| Compound | Symmetry | System | Functional | Remark | WF [eV] |
|---|---|---|---|---|---|
| Ag4Pd5Mg | No. 123 | (101) surface plane, 12.3 Å slab | HSE06 | doubtful | 4.38 |
| CuAu5 | - | (100)-cut slab, ≈10 Å thick, Au → Pd substitution at the outermost Au sites | WC | - | 4.93 |
| CaCu2Al2 | P4/nmm | (100) surface, 8.3 Å film | AM05 | - | 3.46 |
| AlV2N | No. 166 | (11-20) surface plane, 5.7 Å slab | PBEsol | - | 3.90 |